Calculated properties

Zn3SeTe2 (F222) by PBE → atomic volume 27.5 Å^3/atom
BaLa2ZrO6 (P2_1/c), (001) slab, 9.0 Å film by PBEsol → ionization potential (IP) 4.34 eV